DFT results

clean GaAs(111)B-(2×2) surface, reaction In(CH3)3(g) → In(CH3)2* + CH3* (dissociative adsorption) at two atoms of one trimer (bare As and bare As), 1.66 nm² supercell
functional: RPBE//r2SCAN+rVV10
remark: r2SCAN+rVV10 missed its lab check on barriers; other bonds change too
barrier for the reverse reaction: 0.59 eV

gas-phase dissociation tBu-dad⁻ → (CH3)3CNCHCNC(CH3)3 + H⁻, parent molecule: 1,4-di-tert-butyl-1,4-diazabutadiene
functional: ωB97M-V//ωB97X-D3(BJ)
remark: not checked against measurements
0 K dissociation energy: 3.39 eV

relaxed-Si0.75Ge0.25(001)/SiO2 heterostructure, mean line of the regular Si atoms inside the amorphous SiO2 in a stack
functional: HSE06 ΔSCF
remark: one small model of the interface; the alloy is an ordered stand-in; the frozen core made Si's shifts 12% too large in test molecules; includes this model's interface dipole
ΔEB(Si 2p) referenced to the average line position inside the Si0.75Ge0.25: 4.23 eV

polar orthorhombic (Pca21) Hf0.5Zr0.5O2 with Ti on 6.25% of the cation sites, (111) film, +3% biaxial strain, Hf15Zr15Ti2O64 SQS cell, homogeneous polarization switching with polar and spacer layers interchanged
functional: DFT (LDA)
remark: the same calculation in r2SCAN+rVV10 missed its lab check; another path to the same state is lower; real films switch at far lower fields
intrinsic coercive field from the maximum slope of the switching path, forward: 14.3 MV/cm
ideal coercive field from the steepest point of the switching energy profile, backward: 14.3 MV/cm